Computed values

| Formula | Symmetry | Case | experiment | Method | Result |
|---|---|---|---|---|---|
| Li3PSe4 | Pmn2_1 | -0.8% biaxial strain in the (010) plane | - | HISS | theoretical Eg (direct) 3.390 eV; hole effective mass (harmonic mean over directions) 1.120 m_0 |
| Ba2SnTiO6 | Fm-3m | - | - | HSEsol | theoretical Eg (direct) 4.464 eV |
| Li2SiF6 | P321 | on the lattice of Li2GeF6 | - | GW (G0W0 from r²SCAN) | theoretical Eg (direct) 13.05 eV |
| 4H-SiC | P6_3mc | started as P63mc | SiC (3C, F-43m): smallest direct gap 6.0 eV (298 K) | OFR2 | theoretical Eg (direct) 3.382 eV |
| Mg2HgZnSeTe3 | Pmm2 | - | - | B1WC | theoretical Eg (direct) 1.803 eV |
| C7H10O5 | P2_1 | - | - | HSE06+D3(BJ) | theoretical Eg (direct) 6.447 eV |
| In3GaAl3Sb7 | R3m | - | - | HSE06 hybrid DFT | theoretical Eg (direct) 0.671 eV |
| C2I4O2Pt2 | C2/c | -1.5% biaxial strain in the (001) plane | - | HSE06+D3(BJ) | theoretical Eg (direct) 2.622 eV |